Calculated properties

When Fe₁₃Co₃ (P4/mmm) is calculated with r2SCAN meta-GGA, the resistivity times mean free path along worst axis is 11.0 ×10⁻¹⁶ Ω m² and the spin polarisation of current is 67 %.
When Sr₂NiPdN (P4/mmm) is calculated with r2SCAN meta-GGA, the resistivity times mean free path along worst axis is 104 ×10⁻¹⁶ Ω m².
When Y₆InSi₂Se₃ (C2/m) is calculated with r2SCAN+rVV10, the resistivity times mean free path along worst axis is 74.8 ×10⁻¹⁶ Ω m².
We ran r2SCAN meta-GGA on Ti₃Al₅ (Cmmm) and found that its resistivity times mean free path along worst axis is 15.9 ×10⁻¹⁶ Ω m² and its spin polarisation of current is -2 %.
We ran r2SCAN+rVV10 on Ba₂AsSe₅ (Cm) and found that its resistivity times mean free path along worst axis is 918 ×10⁻¹⁶ Ω m².
We ran r2SCAN meta-GGA on Ba4Ag3Te (Pm) and found that its resistivity times mean free path along worst axis is 59.2 ×10⁻¹⁶ Ω m² and its spin polarisation of current is -2 %.
We ran r2SCAN meta-GGA on Pt₂VAl (P4/mmm) and found that its resistivity times mean free path along worst axis is 27.7 ×10⁻¹⁶ Ω m².
We ran r2SCAN meta-GGA on SrPtGe (P6̄m2) and found that its resistivity times mean free path along worst axis is 22.0 ×10⁻¹⁶ Ω m².
When Y₂ZrGe₂ (P4/mbm) is calculated with r2SCAN meta-GGA, the resistivity times mean free path along worst axis is 50.6 ×10⁻¹⁶ Ω m².
We ran r2SCAN+rVV10 on La₄IrPdTe₂ (P2/m) and found that its resistivity times mean free path along worst axis is 27.4 ×10⁻¹⁶ Ω m² and its spin polarisation of current is -14 %.
When MgZn2-type ScTc₂ is calculated with r2SCAN meta-GGA, the resistivity times mean free path along worst axis is 10.3 ×10⁻¹⁶ Ω m².
When ScNi15Al4 (P4/mmm) is calculated with r2SCAN meta-GGA, the resistivity times mean free path along worst axis is 26.1 ×10⁻¹⁶ Ω m² and the spin polarisation of current is 1 %.
When Sr₃MgAl₈ (R3m) is calculated with r2SCAN meta-GGA, the resistivity times mean free path along worst axis is 16.3 ×10⁻¹⁶ Ω m².
When La₃Zn₂ (P4/mmm) is calculated with r2SCAN meta-GGA, the resistivity times mean free path along worst axis is 66.8 ×10⁻¹⁶ Ω m².
We ran r2SCAN+rVV10 on Hf₂PS₂ (R3̄m) and found that its resistivity times mean free path along worst axis is 279 ×10⁻¹⁶ Ω m².
When LaNi₄Ge₂ (R3̄m) is calculated with r2SCAN meta-GGA, the resistivity times mean free path along worst axis is 19.7 ×10⁻¹⁶ Ω m².
When Zr₃Ag₂ (I4/mmm) is calculated with r2SCAN meta-GGA, the resistivity times mean free path along worst axis is 28.6 ×10⁻¹⁶ Ω m².
When TiPd₁₂In₃ (P4/mmm) is calculated with r2SCAN meta-GGA, the resistivity times mean free path along worst axis is 33.0 ×10⁻¹⁶ Ω m².
We ran r2SCAN+rVV10 on Tl₃PaPu₂Se₆ (C2/m) and found that its resistivity times mean free path along worst axis is 495 ×10⁻¹⁶ Ω m² and its spin polarisation of current is 100 %.
When Pd₂Pt₄Bi (C2/m) is calculated with r2SCAN meta-GGA, the resistivity times mean free path along worst axis is 17.1 ×10⁻¹⁶ Ω m².
We ran r2SCAN meta-GGA on Rh3IrZn4 (P4/mmm) and found that its resistivity times mean free path along worst axis is 10.1 ×10⁻¹⁶ Ω m².
When PdCuAl2 (P4/mmm) is calculated with r2SCAN meta-GGA, the resistivity times mean free path along worst axis is 11.1 ×10⁻¹⁶ Ω m².
We ran r2SCAN meta-GGA on W₂Rh₃Ir₃ (Amm2) and found that its resistivity times mean free path along worst axis is 11.7 ×10⁻¹⁶ Ω m².
When Sr₂Cu₃GaAl₄ (P4̄m2) is calculated with r2SCAN meta-GGA, the resistivity times mean free path along worst axis is 26.9 ×10⁻¹⁶ Ω m².
We ran r2SCAN meta-GGA on Mg₃Pd₁₂Au (P4/mmm) and found that its resistivity times mean free path along worst axis is 10.3 ×10⁻¹⁶ Ω m².
We ran r2SCAN meta-GGA on TaMo3Fe8 (P3m1) and found that its resistivity times mean free path along worst axis is 19.0 ×10⁻¹⁶ Ω m² and its spin polarisation of current is -9 %.
When Ti₄TaAl₃ (P4/mmm) is calculated with r2SCAN meta-GGA, the resistivity times mean free path along worst axis is 44.2 ×10⁻¹⁶ Ω m².
We ran r2SCAN meta-GGA on La₆Ni₂Ga (Immm) and found that its resistivity times mean free path along worst axis is 34.5 ×10⁻¹⁶ Ω m².
We ran r2SCAN meta-GGA on La2ZnAl3 (P63/mmc) and found that its resistivity times mean free path along worst axis is 28.7 ×10⁻¹⁶ Ω m².
We ran r2SCAN meta-GGA on BaInIrO₆ (P312) and found that its resistivity times mean free path along worst axis is 90.7 ×10⁻¹⁶ Ω m².
We ran r2SCAN meta-GGA on SrAg2Si2 (P4/nmm) and found that its resistivity times mean free path along worst axis is 20.0 ×10⁻¹⁶ Ω m².
When FeIr₃ (Cmmm) is calculated with r2SCAN meta-GGA, the resistivity times mean free path along worst axis is 10.4 ×10⁻¹⁶ Ω m².